Calculated properties

crystal; symmetry; theory; mean Bader charge (N) [e]; mean Bader charge (H) [e]; mean Bader charge (In) [e]; mean Bader charge (Sb) [e]; mean Bader charge (C) [e]; mean Bader charge (Se) [e]
monoclinic C₄H₁₆In₂N₂Sb₂Se₇; C2/c; r2SCAN+rVV10; -1.10; 0.17; 1.12; 0.97; 0.24; -0.81